First-principles data

We ran HSE03 on BaFeCoP₂ (I-4m2) and found that its density of states within about 0.4 eV of the Fermi level is 0.299 states/eV per atom.
We ran OFR2 on Pd₃In (Pm-3m) and found that its density of states within about 0.4 eV of the Fermi level is 0.758 states/eV per atom.
We ran r2SCAN on ordered Hf₀.₅Ti₀.₅W₂N (P4mm) (superlattice period 1 + 1) and found that its density of states within about 0.4 eV of the Fermi level is 0.547 states/eV per atom.
We ran optB88-vdW on V3Ru (Cmcm) and found that its density of states within about 0.4 eV of the Fermi level is 0.724 states/eV per atom.
When ordered Hf₀.₅Ti₀.₅Cr₂ (Pmma) (superlattice period 2 + 2) is calculated with HSE06, the density of states within about 0.4 eV of the Fermi level is 0.432 states/eV per atom, the shear modulus (Hill average) is 72.62 GPa, the Young's modulus (Hill average) is 196.2 GPa, the Poisson's ratio (Hill average) is 0.351, the longitudinal speed of sound in a polycrystal is 6.013 km/s and the transverse speed of sound in a polycrystal is 2.879 km/s.
When Th₂CuAgAsPO₂ (Pm) (superlattice period 2 + 2) is calculated with r2SCAN, the density of states within about 0.4 eV of the Fermi level is 0.030 states/eV per atom.
We ran vdW-DF-cx on LaRhBC (P4/nmm) and found that its density of states within about 0.4 eV of the Fermi level is 0.641 states/eV per atom.
We ran HSE06+D3(BJ) on NbTe2 (P-6m2) and found that its density of states within about 0.4 eV of the Fermi level is 0.660 states/eV per atom.
When Hf₂RuRh (P4/mmm) (superlattice period 4 + 4) is calculated with PBEsol (remark: doubtful: the cells may differ in a second way, such as a distortion that only some of them made, so their differences needn't come from the stated change), the density of states within about 0.4 eV of the Fermi level is 0.582 states/eV per atom.
We ran PBEsol on ordered Hf₀.₅Zr₀.₅TiIr (Pmma) (superlattice period 2 + 2) and found that its density of states within about 0.4 eV of the Fermi level is 0.775 states/eV per atom.
We ran PBEsol on YZn2AlGa (Pma2) (2 + 2 superlattice) and found that its density of states within about 0.4 eV of the Fermi level is 0.249 states/eV per atom.
We ran WC on Ta₄V₂FeRu (P4/mmm) (superlattice period 1 + 1) and found that its density of states within about 0.4 eV of the Fermi level is 0.715 states/eV per atom, its spin polarisation near the Fermi level is 5.18 %, its largest spin moment on one atom is 0.614 μB, its magnetocrystalline anisotropy per volume (positive for an easy axis) is -0.604 MJ/m³ and its orbital moment of the most magnetic element is 0.032 μB.